Calculated properties

Q: What does DFT (LDA) give for polar orthorhombic (Pca21) ZrO2 with Sc on 3.12% of the cation sites and H on 1.56% of the anion sites (stress-free, one quasi-random Zr31ScO63H cell, lowest unconstrained path found for polarization reversal in 32 formula units) (remark: not checked against measurements; its saddle is one of uniform reversal)?
A: The ΔEsw (switching barrier) is 36.3 meV per formula unit.

Q: What does PBE0-D4//rev-vdW-DF2 give for Pt2(CO)2Cl4(cr) (crystal of discrete molecules packed in P42/m, 2 f.u. in the primitive cell) (remark: the same calculation in rev-vdW-DF2 missed its lab check on differences between like compounds; melting and decomposition are ignored; this method overstates metal-organics' vapor pressures, on average over tenfold)?
A: The log10(p_vap/Pa) at -25 °C is -0.9, the log10(p_vap/Pa) at 25 °C is 2.0, the log10(p_vap/Pa) at 75 °C is 4.0 and the sublimation temperature T_sub at a vapour pressure of 1 mmHg is 301 K.

Task: estimate the DFT-PBEsol result for the band of the Si-H stretch of SiH bonded to Cl and two Si (one mode per cell) at the reacting site before the step Cl* + H* → HCl(g) (with one atom from each of two neighbouring top atoms that aren't dimerised (SiH-Cl and SiH-H); each site atom also has an outer H) on Si(001)-(2×1):H surface (termination intact outside the sites involved) (lateral cell size 2.4 nm²) (remark: not checked against measurements).
Answer: absolute IR intensity A per cell (E-field perpendicular to the surface) 0.0 km/mol

Q: What does DFT-r2SCAN give for substitutional germanium on the hafnium site in HfZrO4 [#7] (total magnetic moment 0 μB for q = 0 and 1 μB for q = -1) (remark: one charge is never the lowest (negative U); one vibration describes it poorly; from an extrapolated curve; such barriers missed their lab check, and real ones can be far lower)?
A: The classical barrier to electron trapping by the defect in charge state 0, from configuration-coordinate curves is 0.08 eV and the activation barrier for capture of an electron at charge 0, Marcus model is 0.04 eV.

Task: estimate the r2SCAN + T-matrix and Boltzmann transport result for substitutional molybdenum on the zinc site in zincite (ZnO) (charge state +3, 1 unpaired electron, free-carrier scattering neglected, defect concentration 1 × 10²⁰ cm⁻³) (remark: this method missed its lab check on dopants that give free carriers; the defect's scattering is probably a little low; leaves out scattering by the defect's spin or reorientation; the longest shear waves are probably too slow).
Answer: average phonon-defect scattering rate at 0.5 THz due to force-constant changes only 0.17 ns⁻¹ and average phonon-defect scattering rate at 1 THz due to force-constant changes only 3.9 ns⁻¹

Q: What does DFT-r2SCAN give for an In atom (bonded to 5 O; 3.64 Å from the defect) at an O vacancy (charge +2; the missing O was bonded to 3 In; nearest metals In at 1.9 Å, In at 2.1 Å, In at 3.0 Å, In at 3.6 Å and In at 3.7 Å) in a-InZnO (In:Zn = 5:1) (remark: not checked against measurements; a learned potential made the glass; includes a lasting rearrangement of the glass; without the cell's charged background, about 0.2 eV higher per unit of positive charge; with the core hole its sign may differ)?
A: The ΔEB(In 1s, initial state) with respect to the pristine-film In average is 0.46 eV and the initial-state contribution to the In 1s binding energy shift, referenced to the same atom with no defect present is 0.13 eV.

Task: estimate the r2SCAN with HSE06 band edges result for interstitial Fe in InAl3P4 [P-43m] (an ordered alloy) (remark: a lower state may be missing).
Answer: ZPL energy for electron capture by the +2 charge state 1.65 eV, relaxation energy for electron capture in charge state +2 0.15 eV, mean phonon energy ħω for electron capture at q = +2 39 meV, Huang–Rhys factor (lower bound) for electron capture in the +2 charge state 3.8, classical activation energy for non-radiative electron capture by a centre of charge +2 3.78 eV and spectral width of the emission at T = 300 K (e⁻ capture, initial q = +2) 0.22 eV

Q: What does optB88-vdW//rev-vdW-DF2 give for the reaction W(CH3)6* → W(CH2)(CH3)5* + H* on Si-terminated tetragonal WSi2(112) precovered with 14.5 Si per nm² (1.24 nm² cell) (remark: the same calculation in rev-vdW-DF2 missed its lab check on clean surfaces' barriers; the search may have missed a lower arrangement of the layer; a lower path, on which other bonds change too, may exist; the barrier may be too low, as DFT didn't follow the whole path; it binds differently on the clean surface; the clean surface's value is doubtful)?
A: The transition-state energy relative to that on the clean surface, both referenced to the gas phase is 1.18 eV.

Q: What does TASK on r2SCAN geometries give for Si (Fd-3m) with O on 1.56% of the Si sites (7.7×10²⁰ cm⁻³) (periodic array of neutral dopants, at the undoped r2SCAN lattice, site symmetry mm2, no spin-orbit coupling) (remark: not checked against measurements)?
A: The ΔEV on doping (host-core aligned) is -0.096 eV, the spectral weight retained by the valence band edge is 81 %, the VBM weight on O is 1.2 %, the doping-induced conduction band edge shift (aligned at the host cores) is 0.018 eV, the unfolded weight at the conduction band edge Ec is 81 % and the fraction of the conduction band edge state on oxygen is 1.1 %.

Q: What does r2SCAN on r2SCAN+rVV10 geometries give for a freestanding (111)-oriented monoclinic HfO2 (P21/c) thin film with a thickness of 6 cation layers (2 Hf replaced by Gd in the middle of the film, with 1 O vacancy, per 49 Å² cell, no adsorbates) (remark: not checked against measurements)?
A: The solution energy relative to bixbyite Gd2O3 and monoclinic HfO2 is 0.741 eV per Gd and the vacuum-level step change abs(ΔE_vac(doped) − ΔE_vac(undoped)) is 0.24 eV.

Task: estimate the ωB97M-V//r2SCAN+rVV10 with a CCSD(T) cluster correction result for the reaction O-Cu(acac)* + H2 → O-CuH* + Hacac (co-reactant's ligand exchange; following O-H* + Cu(acac)2 → O-Cu(acac)* + Hacac; the grafted Cu is bonded to one O of the surface) on α-cristobalite SiO2(101) with 4.9 single silanols per nm² (1.63 nm² cell) (remark: not checked against measurements).
Answer: E_ads before reaction (negative = bound) -0.15 eV

Task: estimate the PBEsol on r2SCAN geometries result for one extra Au atom in 7% F fluorosilicate glass (SiOF) (q = +3 e, Fermi level in mid-gap, arithmetic mean over the global-minimum sites of the cells) (remark: not checked against measurements; the glass is a bond-switching model; charge or spin leaves the guest in some cells; an electronic state is unsure).
Answer: solution energy referenced to bulk Au 11.69 eV and E_sol vs. isolated Au atom 7.96 eV

Task: estimate the PBEsol ΔSCF on r2SCAN+rVV10 geometries result for an F atom (in F5W; bonded to W) of the adsorbed product of the step O-H* + WF6 → O-WF5* + HF on Ge(100)-(2×1) with one OH and one H coadsorbed on each dimer in a non-alternating arrangement along the row (surface coverage 0.78 nm⁻²) (remark: its lab check passed, but had no case like this; the product may have lower forms; less sure, as electrons probably drifted into a level that the hole pulls down).
Answer: F 1s binding energy (referenced to the vacuum level of the adsorbate-free surface, calibrated to one measured line) 689.53 eV

Task: estimate the DFT-HSE06 result for an O vacancy with added 2 Cl near the interface of SiO2 on Si(001) (model 2) (0.8 Å into the Si from interface 1) (remark: one site in one model; one charge is only metastable; the passivant doesn't stay bonded at the defect; includes a wider rearrangement of the stack; this method missed its lab check).
Answer: ε(0/-2) − E_VBM, Si 1.81 eV

Q: What does DFT-r2SCAN give for Zn2SnO4 (P4122) with Ta at 3.1×10²¹ cm⁻³ on 12.5% of Zn sites (periodically repeated neutral dopants, site with 6 O neighbors and point symmetry 1, r2SCAN lattice constants of the pristine host, no SOC) (remark: not checked against measurements; its carriers are neither clearly free nor bound)?
A: The doping-induced shift of the lowest level of the split valence band edge (majority spin) is -0.244 eV, the spectral weight carried by the lowest level split from the top of the valence band, for majority spin is 13 %, the energy shift on doping of the second-lowest component of the split valence band maximum in the majority-spin channel is -0.122 eV, the spectral weight of the second-lowest VBM-derived level (majority spin) is 17 %, the ΔE of the third-lowest VBM-derived level on doping, majority spin is -0.004 eV and the spectral weight of the third-lowest level into which the valence band edge splits, majority spin is 28 %.

Q: What does DFT-r2SCAN give for the Ta_Si substitutional defect at the (131) twin boundary in C54-type TiSi2 (substituting on the most open Si site, one solute atom per 0.73 nm², with a the shortest axis and c the longest) (remark: not checked against measurements)?
A: The solute segregation energy, referenced to a substitutional site in bulk TiSi2 (negative values favour segregation) is -0.46 eV.

Q: What does DFT-r2SCAN give for an O atom (bonded to 2 In and 2 Ga at 1.91 to 2.17 Å) in a-InGaO (In:Ga = 1:2) (defect-free, melt-quenched sample 4) (remark: such values missed their lab check; a learned potential made the glass)?
A: The ¹⁷O quadrupole coupling constant (C_Q) is -1.64 MHz and the quadrupolar asymmetry parameter ηQ is 0.46.

Task: estimate the PBEsol on HSE06 geometries result for substitutional gold on the indium site in bixbyite In2O3 [#206] (charge +1, spin 1/2, on the In site with 6 O at a mean 2.18 Å, about Ci symmetry, nucleus: O with 3 In at 2.13 to 2.20 Å and 1 Au at 2.27 Å, 2.27 Å from the atom with the most spin, mean of 2 alike) (remark: this charge is never the stable one).
Answer: ¹⁷O isotropic hyperfine coupling constant -67.6 MHz, axial component of the ¹⁷O hyperfine tensor, (A∥ − A_iso)/2 -35.3 MHz, oxygen-17 quadrupole coupling constant (QCC) -2.99 MHz and spin density integrated over the atom's Voronoi cell 0.233 electrons

Q: What does DD-PBE0 on HSE06 geometries give for Hf on Y's site next to interstitial H in cubic Y2O3 [Ia-3] (charge +1, spin 1/2, on the Y site with 6 O at a mean 2.28 Å, about C1 symmetry, nucleus: O with 4 Y at 2.27 to 2.33 Å and 1 H at 2.38 Å, 2.38 Å from the atom with the most spin) (remark: this charge is never the stable one)?
A: The ¹⁷O isotropic hyperfine coupling constant is -23.4 MHz, the axial component of the ¹⁷O hyperfine tensor, (A∥ − A_iso)/2 is -15.2 MHz, the oxygen-17 quadrupole coupling constant (QCC) is -1.36 MHz and the spin density integrated over the atom's Voronoi cell is 0.088 electrons.

Q: What does rev-vdW-DF2 give for cleavage of iodine from surface-bound Al(CH2CHCH2)I, with Al(CH2CHCH2) and I both staying adsorbed, on Ni2Al3(10-11) terminated by aluminum (remark: this method missed its lab check)?
A: The barrier height from the adsorbed reactant to the transition state is 0.16 eV.

Q: What does DFT-r2SCAN give for an O atom (bonded to 2 In and 2 Zn; 3.24 Å from the defect) at interstitial H (charge -1; as H on metal; nearest metals Zn at 1.6 Å, Zn at 2.2 Å, Zn at 2.7 Å, In at 2.8 Å and Zn at 3.0 Å) in a-InZnO (In:Zn = 2:1) (remark: such values missed their lab check; a learned potential made the glass; usually not the lowest form at this charge; includes a lasting rearrangement of the glass)?
A: The ¹⁷O quadrupole coupling constant (C_Q) is -2.96 MHz and the quadrupolar asymmetry parameter ηQ is 0.66.

Q: What does DFT-HSE06 give for interstitial O near the interface of SiO2 on 4H-SiC(11-20) (0.8 Å into the amorphous SiO2 from interface 1, bonded to 2 Si at charge 0, bonded to 2 Si at charge -2) (remark: one site in one model; a metastable level; includes a wider rearrangement of the stack; its rebonding leaves an atom further out short of a bond; the defect moves or rebonds away from this site; not converged with the cell's size; its depth differs with its charge; this method missed its lab check; includes rebonding)?
A: The E_opt(-1 → -2) above EV of 4H-SiC is 2.61 eV, the E_relax after vertical transition (-1 → -2) is 0.59 eV and the configuration coordinate displacement ΔQ for the -1/-2 transition is 20.7 amu^½ Å.

Task: estimate the PBE0-D3(BJ)/SMD//B3LYP-D4 result for the H3O⁺-assisted cleavage of the Si–N bond of Si(NH2)2F-N(SiH3)2 (a Si3N4 model cluster) by H3PO4 in water (3 additional explicit water molecules, 1 M preassociated etchant, associative pathway) (remark: this method missed its lab check; the change with temperature is unreliable; probably overstates the barrier, as another protonated group would leave first; ωB97M-V's Si-N barriers are far below those from measured etch rates).
Answer: log₁₀(k_TST/s⁻¹) per bond (80 °C, [preassociated etchant] = 1 M) 9.0 and log₁₀(k_TST/s⁻¹) per bond (160 °C, [preassociated etchant] = 1 M) 9.4

Q: What does DFT-r2SCAN give for cleavage fracture on a (111) plane decorated with Fe_Rh substitutional defects in Rh [#225] (Γ_Fe = 4.0 nm⁻² (1 per 4 primitive 2D cells), cell charge q = 0, cleaved between atomic planes spaced by 2.19 Å) (remark: r2SCAN probably overstates the clean faces' magnetism)?
A: The maximum atomic moment m_max in the large-separation limit of rigid cleavage is 3.45 μ_B.

Task: estimate the G0W0@ωB97X-D3(BJ)//ωB97X-D3(BJ) result for gaseous BCl2(NSi2H6) (name: dichloro(disilylamino)borane) (remark: not checked against measurements).
Answer: EB of occupied level 15 (numbered from the HOMO, degenerate levels grouped) 25.4 eV, EB of occupied level 16 (numbered from the HOMO, degenerate levels grouped) 25.8 eV and EB of occupied level 17 (numbered from the HOMO, degenerate levels grouped) 27.4 eV

Q: What does DFT-r2SCAN give for Mo2C [#60] (ζ-Fe2N-type, axis choice a < c < b, pulled along [100] under uniaxial-stress conditions) (remark: this method missed its lab check)?
A: The ideal tensile strength σ_ideal at the first Cauchy stress maximum is 23.7 GPa and the σ_ideal/E is 0.072.

Task: estimate the rev-vdW-DF2 result for the bond scission of adsorbed SiHF3 that gives SiHF2* and F* on platinum (111) (remark: not checked against measurements).
Answer: ΔE of reaction with adsorbates at infinite separation 1.09 eV

Q: What does LAK on r2SCAN geometries give for a Zn atom (neighbours O at 1.88, 1.98 and 2.20 Å; H at 1.94 Å; nearest metal Zn at 2.59 Å; 1.68 Å from the defect) at an O vacancy holding one H (charge 0; as H on metal; the missing O was bonded to 1 Ga and 3 Zn; nearest metals Zn at 1.7 Å, Zn at 2.0 Å, Zn at 2.1 Å, Ga at 2.2 Å and Zn at 3.3 Å) in amorphous Ga-Zn oxide (Ga:Zn = 1:2) (remark: a learned potential made the glass; this form is never the stable one in HSE06)?
A: The s-projected atomic spin population (PAW sphere) is 0.025 electrons, the atomic p spin population (PAW sphere) is 0.032 electrons and the nd↑ − nd↓ in the atom's PAW sphere is 0.018 electrons.

Task: estimate the binary-encounter-Bethe (BEB) theory on G0W0 levels//ωB97X-D3(BJ) result for gaseous Ga(SMe)3 (name: tris(methanethiolato)gallium) (remark: not checked against measurements).
Answer: σ_ion (total, electron impact, 70 eV) 24.5 Å², σ_ion (total, electron impact, 100 eV) 23.2 Å², σ_ion (total, electron impact, 200 eV) 17.9 Å², σ_ion (total, electron impact, 500 eV) 10.5 Å² and σ_ion (total, electron impact, 1000 eV) 6.37 Å²

Q: What does r2SCAN on r2SCAN+rVV10 geometries give for 2H-MoTe2 (space group P63/mmc) with Ta replacing 2% of the Mo atoms (2.6×10²⁰ cm⁻³) (bulk layered material, ordered neutral dopants, lattice constants fixed at pristine r2SCAN+rVV10 values, SOC neglected) (remark: not checked against measurements; the sampled k-points may miss some valleys)?
A: The valence band maximum relative to the Fermi level in the undoped crystal with the same hole density and a uniform neutralising background is 0.096 eV.

Q: What does ωB97M(2) with measured sublimation enthalpies give for the reaction Co(iPr-amd)2(g) + 9/5 SiH(CH3)3(g) → Co(s) + 9/5 Si(CH3)3(N(C(CH3)(NCH(CH3)2))(CH(CH3)2))(g) + 2/5 HCN(g) + 6/5 CH4(g) (iPr-amd: N,N'-diisopropylacetamidinate) (remark: the same calculation in ωB97M-V missed its lab check)?
A: The ΔH_rxn(298 K) is -1.55 eV.

Task: estimate the r2SCAN-D4//ωB97X-D3(BJ) result for the gas-phase dissociative electron attachment e⁻ + AsH(NEt2)2 → As(NEt2)2 + H⁻ (remark: not checked against measurements).
Answer: thermochemical threshold at 0 K 2.02 eV